Simulation summary

1. GaN, Fe(Ga)–P(N), charge 0, spin 5/2, about C3v symmetry, nucleus: Ga with 4 N at 1.96 to 1.97 Å, 5.54 Å from the atom with the most spin: HSE06 (remark: the isotropic part lacks core polarization) isotropic ⁶⁹Ga hyperfine coupling a -2.55 MHz, axial ⁶⁹Ga hyperfine coupling b (A∥ = a + 2b) 0.14 MHz
2. beta-Ga2O3 (space group C2/m), Pd(Ga) defect, charge 0, spin 1/2, on the Ga site with 6 O at a mean 2.00 Å, about C1 symmetry, nucleus: Ga with 6 O at 1.89 to 2.10 Å, 3.08 Å from the atom with the most spin: PBEsol on HSE06 geometries (remark: the isotropic part lacks core polarization) isotropic ⁶⁹Ga hyperfine coupling a -20.1 MHz, axial ⁶⁹Ga hyperfine coupling b (A∥ = a + 2b) 1.00 MHz